Calculated properties

r²SCAN predicts that LaPd4Al6 (P-6m2) has a Drude plasma frequency of 4.74 eV, a root mean square (RMS) electron velocity on the Fermi surface of 6.33 ×10⁵ m/s, a resistivity–mean free path product (ρλ) of 14.9 ×10⁻¹⁶ Ω m², a minimum plasma frequency of 3.93 eV, a ħω_p (max) of 6.03 eV and a resistivity–mean free path product along the best axis of 9.69 ×10⁻¹⁶ Ω m².

r²SCAN predicts that ScCoSn (Cmcm) has a Drude plasma frequency of 2.87 eV, a root mean square (RMS) electron velocity on the Fermi surface of 3.09 ×10⁵ m/s, a resistivity–mean free path product (ρλ) of 21.2 ×10⁻¹⁶ Ω m², a minimum plasma frequency of 1.52 eV, a ħω_p (max) of 3.51 eV and a resistivity–mean free path product along the best axis of 14.3 ×10⁻¹⁶ Ω m².